Computed values

P$_2$TeSe$_2$ (space group C2/m) | r²SCAN+rVV10 | formation energy 0.04 eV per atom
Cs2ZnTe (space group Fm-3m) | r²SCAN+rVV10 | shear modulus 6 GPa | Young's modulus 17 GPa
Li$_2$MgGeO$_4$ (space group Pmn2$_1$) | r²SCAN | bulk modulus 91 GPa
ordered TiIn$_{0.8}$Al$_{0.2}$ (space group P4/mmm), (111) facet | GGA-PBEsol | work function 4.08 eV
YFe$_3$ (space group R$\bar{3}$m) | r²SCAN | volume 15.8 Å³ per atom
PbGa2Br4 (space group Cmmm) | r²SCAN+rVV10 | magnetic moment 0.00 μB per atom
γ-Ca2SiO4 (space group Pnma) | HSE | computed band gap 5.93 eV
Nb5Si3 (space group I4/mcm) | r²SCAN | bulk modulus 205 GPa
NaSrBr$_3$ (space group R$\bar{3}$) | r²SCAN | magnetic moment 0.00 μB per atom
Co$_3$(AsO$_4$)$_2$ (space group P2$_1$/c), temperature: 1200 | PET-OMat corrected by r²SCAN+U, by classical dynamics | mean linear thermal expansion from 300 K to 1200 K in dynamics under a potential corrected by DFT 13.7 10⁻⁶/K
Cr$_6$O$_{11}$ (space group P$\bar{1}$) | r²SCAN+U | bulk modulus 222 GPa
Cu$_3$AsTe$_4$ (space group I$\bar{4}$2m) | r²SCAN+rVV10 | bulk modulus 60 GPa
MgTi$_2$O$_4$ (space group I4$_1$/a) | G₀W₀@HSE06 | least direct gap within one spin by G0W0 from HSE06 2.39 eV | splitting of the conduction edge between the spins by G0W0 from HSE06 0.00 eV | band gap by G0W0 from HSE06 2.36 eV | splitting of the valence edge between the spins by G0W0 from HSE06 0.00 eV
orthorhombic MgGeN$_2$ (space group Pna2$_1$), (110) facet | r²SCAN+rVV10 (remark: may be polar) | surface energy 2.28 J/m²
MnFe2B4 (space group Immm) | r²SCAN | shear modulus 170 GPa | Young's modulus 411 GPa
Al2SiTe (space group I-42d) | an optimally tuned hybrid with spin-orbit coupling | computed band gap 1.56 eV